{"formula": "Sb2Te3 on PtSTe", "xc": "r2SCAN+rVV10", "E_b [meV Å⁻²]": 15.39, "interlayer separation [Å]": 3.706, "interfacial dipole step ΔV [eV]": 0.095}
{"formula": "MoxW1−xSe2 (x = 0.5)/MoTe2 van der Waals heterostructure", "xc": "r2SCAN+rVV10", "E_b [meV Å⁻²]": 17.20, "interlayer separation [Å]": 3.725, "interfacial dipole step ΔV [eV]": 0.044}
{"formula": "CuZn (110)/corundum-structured Ga2O3 (01−12)", "xc": "r2SCAN+rVV10", "remark": "this method failed a lab check: a work of adhesion's change between two substrates", "work of separation (WoS) [J m⁻²]": 1.36, "metal–substrate work of adhesion W_a (not exceeding 2σ_metal) [J m⁻²]": 1.36, "wetting angle [deg]": 99}
{"formula": "F-43m SiC(110) on P63mc BeO(11-20)", "xc": "r2SCAN+rVV10 with HSE06 band edges", "valence-band edge of SiC above that of BeO [eV]": 3.23, "conduction-band edge of SiC above that of BeO [eV]": -4.14}